First-principles data

We ran DFT-HSE06 on a (1 0 0) slab of MoNbW₄ in C2/m (11.7 Å film) (remark: doubtful: it includes the strain energy of another functional's geometry) and found that its surface energy is 3.87 J/m2. We ran r2SCAN+rVV10 on a (1 0 0) slab of KLiS in P4/nmm (4.3 Å film) (remark: doubtful: it includes the strain energy of another functional's geometry) and found that its surface energy is 0.46 J/m2. When a (0 1 0) slab of Ga₃Mg₂Ni in Cmcm (8.5 Å film) is calculated with DFT (LDA) (remark: doubtful: it includes the strain energy of another functional's geometry), the surface energy is 1.19 J/m2. When a (0 0 1) slab of GeO₄Ra₂ in I4/mmm (20.0 Å film) is calculated with DFT-HSE06, the surface energy is 0.19 J/m2. When a (1 1 0) slab of AlIrRuTi in F4̄3m (12.8 Å film) is calculated with DFT-PBEsol, the surface energy is 2.85 J/m2. We ran optB88-vdW on a (1 0 0) slab of O₆Ti₂V in Pnnm (9.3 Å film) (remark: doubtful: it includes the strain energy of another functional's geometry) and found that its surface energy is 1.16 J/m2. When the (11-20) surface of Pd2CuIn in P3m1 (4.4 Å film) is calculated with PET-MAD-S 1.6 (machine-learned potential), the surface energy is 1.11 J/m2. We ran HISS on a (1 0 0) slab of ScTe₂ in Immm (11.7 Å film) (remark: doubtful: it includes the strain energy of another functional's geometry) and found that its surface energy is 0.61 J/m2. When a (101̄0) slab of V₂W₇ in P3̄m1 (3.8 Å film) is calculated with DFT-PBEsol, the surface energy is 3.60 J/m2. When a (1 1 1) slab of Ga₃Y in Pm3̄m (12.2 Å film) is calculated with DFT-r2SCAN, the surface energy is 0.93 J/m2. When the (010) surface of CoPS in Pmn21 (13.1 Å film) is calculated with PET-OMat-S (machine-learned potential), the surface energy is 1.25 J/m2. When a (1 1 0) slab of CrMoNbTa in F4̄3m (4.4 Å film) is calculated with DFT-r2SCAN, the surface energy is 2.81 J/m2. We ran r2SCAN+SOC on a (1 0 0) slab of HfRu₂Si₂ in I4/mmm (8.1 Å film) and found that its surface energy is 2.52 J/m2. We ran PET-OMat-S (machine-learned potential) on a (1 0 0) slab of Fe₅MnNi₆ in C2/m (12.2 Å film) and found that its surface energy is 2.14 J/m2. When the (10-10) surface of Nb2IrCo3 in P63/mmc (12.3 Å film) is calculated with HSE12s (remark: doubtful: it includes the strain energy of another functional's geometry), the surface energy is 2.75 J/m2. When a (0 1 0) slab of CdPb₂SSe₂ in Imm2 (8.9 Å film) is calculated with DFT-HSE06 (remark: doubtful: it includes the strain energy of another functional's geometry), the surface energy is 0.21 J/m2. When the (10-10) surface of YNi2Ge in P63/mmc (7.0 Å film) is calculated with DFT-r2SCAN, the surface energy is 1.98 J/m2. We ran TM on the (101) surface of NaPoSe2 in I41/amd (10.7 Å film) (remark: doubtful: it includes the strain energy of another functional's geometry) and found that its surface energy is 0.29 J/m2. When a (101̄0) slab of GaMgPd in P6̄2m (14.9 Å film) is calculated with r2SCAN+SOC (remark: doubtful: it includes the strain energy of another functional's geometry), the surface energy is 1.13 J/m2. We ran DFT-HSE06 on a (1 1 0) slab of ordered Zr₀.₈Ti₀.₂N in I4/m (15.1 Å film) (remark: doubtful: it includes the strain energy of another functional's geometry) and found that its surface energy is 2.28 J/m2. We ran DFT-r2SCAN on a (101̄0) slab of Cr₃Ge₂V₃ in R32 (5.6 Å film) (remark: doubtful) and found that its surface energy is 2.17 J/m2. We ran r2SCAN+SOC on the (110) surface of Mg4Rh5Zn in P4/mmm (8.7 Å film) (remark: doubtful: it includes the strain energy of another functional's geometry) and found that its surface energy is 1.70 J/m2. We ran DFT-r2SCAN on a (1 1 0) slab of AgSbSn in F4̄3m (7.1 Å film) and found that its surface energy is 0.42 J/m2. When a (1 0 0) slab of As₂NiSrTi in I4̄m2 (3.9 Å film) is calculated with DFT-PBEsol, the surface energy is 1.12 J/m2. We ran DFT-PBEsol on a (101̄1) slab of Bi₄MgRh₂ in R3̄m (11.6 Å film) and found that its surface energy is 0.75 J/m2. When a (1 1 0) slab of CaHf₂N₄Sc in Imma (4.6 Å film) is calculated with DFT (LDA) (remark: doubtful: it includes the strain energy of another functional's geometry), the surface energy is 1.72 J/m2. When a (1 1 0) slab of AgInSn₂ in P4/mmm (9.3 Å film) is calculated with MS-B86bl (remark: doubtful: it includes the strain energy of another functional's geometry), the surface energy is 0.38 J/m2. When a (112̄0) slab of Ga₂Ir₂LaSr in P3̄m1 (6.4 Å film) is calculated with DFT-r2SCAN, the surface energy is 1.21 J/m2. We ran DFT-r2SCAN on the (110) surface of Y4Au5In in P4/mmm (5.0 Å film) and found that its surface energy is 0.92 J/m2. We ran DFT (LDA) on a (101̄0) slab of ReB2-type ruthenium diboride (5.0 Å film) (remark: doubtful: it includes the strain energy of another functional's geometry) and found that its surface energy is 2.66 J/m2. We ran MEAM (force field) on a (1 0 0) slab of Co₃Pt in I4/mmm (5.4 Å film) and found that its surface energy is 2.30 J/m2. We ran DFT-PBEsol on a (1 0 0) slab of O₅PbTi₂ in Pmmn (5.6 Å film) and found that its surface energy is 0.81 J/m2.